Computed values

Calculations on C15 ScFe₂ with PBEsol yield an average phonon-limited current spin polarization of -36 %, a maximum spin polarization of the phonon-limited current over all directions of 36 %, an absolute value of the average spin polarisation of the phonon-limited current of 36 % and an e-ph-limited resistivity at 300 K, minimised over current direction of 20.83 micro-ohm cm.